At the PBEsol level, the band of the Si-O stretch of O bonded to Hf and Si (mixed with the Hf-O stretch of O bonded to Hf and Si; one mode per cell) at the reacting site before the step Hf-O-H* + Ti(OMe)4 → Hf-O-Ti(OMe)3* + MeOH (earlier: HfCl4 binds at O-H and loses Cl as HCl, then H2O replaces the grafted group's Cl with OH, releasing HCl (three times)) on hydroxylated α-cristobalite SiO2(101) (single silanols, 4.9 OH/nm²) (1.6 nm² cell) (remark: such values missed their lab check in r2SCAN+rVV10) shows a harmonic wavenumber of 1036 cm-1.